{"compound": "FePt3Co8", "space_group": "P2/m", "method": "EAM (force field)", "remark": "without LO-TO splitting", "highest phonon wavenumber at q = 0 (without LO–TO splitting) [1/cm]": 278}
{"compound": "ZrCo3", "space_group": "Pm-3m", "method": "SevenNet-l3i5 (machine-learned potential)", "remark": "without LO-TO splitting", "highest phonon wavenumber at q = 0 (without LO–TO splitting) [1/cm]": 235}